- amorphous Ga-Zn oxide (Ga:Zn = 1:5), Zn atom (bonded to 4 O; 3.64 Å from the defect) at an O vacancy with one H 2.6 Å away (charge -1; as H on metal; the missing O was bonded to 1 Ga and 2 Zn; the metals nearest to the vacant site are Zn at 1.4 Å, Zn at 1.5 Å, Zn at 1.8 Å, Ga at 2.5 Å and Zn at 2.9 Å): LAK on r²SCAN geometries (remark: such values missed their lab check; a learned potential made the glass; it may ionize in a larger cell; metals trap two of the electrons, and in HSE06 such forms are almost never as stable as charge +1) ⁶⁷Zn quadrupolar coupling constant C_Q 29.6 MHz
- indium zinc oxide (amorphous, 1 In per 5 Zn), Zn atom (bonded to 4 O at 1.95 to 2.11 Å), defect-free, quenched sample 6: HSE06 on r²SCAN geometries (remark: such values missed their lab check; a learned potential made the glass) ⁶⁷Zn quadrupolar coupling constant C_Q 36.0 MHz
- gallium zinc oxide (amorphous, 1 Ga per 1 Zn), Zn atom (bonded to 3 O at 1.90 to 1.94 Å), defect-free, quenched sample 5: HSE06 on r²SCAN geometries (remark: such values missed their lab check; a learned potential made the glass) ⁶⁷Zn quadrupolar coupling constant C_Q 49.8 MHz
- indium zinc oxide (amorphous, 1 In per 3 Zn), Zn atom (bonded to 4 O; 3.55 Å from the defect) at an O vacancy (charge 0; the missing O was bonded to 4 Zn; nearest metals Zn at 1.6 Å, Zn at 1.8 Å, Zn at 1.9 Å, Zn at 2.1 Å and Zn at 3.5 Å): r2SCAN (remark: such values missed their lab check; a learned potential made the glass) ⁶⁷Zn quadrupolar coupling constant C_Q -16.0 MHz, electric-field-gradient (EFG) asymmetry η 0.19